MnTlCl4 [R-3] / r2SCAN+U+rVV10 / net magnetic moment 0.67 μB per atom
IrCuCa2O6 [P-1] / r²SCAN / largest atomic moment 1.05 μB / magnetisation 0.00 T
Al2BeCo3 [P-3m1] / r²SCAN / formation energy -0.39 eV per atom
MnReZr [Imma] / r²SCAN / volume 16.5 Å³ per atom
Al6Pd3Co [P3m1] / r²SCAN / net magnetic moment 0.00 μB per atom
MnNi3Be4 [P4/mmm] / r2SCAN+rVV10 / volume 9.0 Å³ per atom
WCoP [P-62m] / r²SCAN / volume 12.0 Å³ per atom
Ca3PCl3 [Pm-3m] / r2SCAN+rVV10 / formation energy -2.37 eV per atom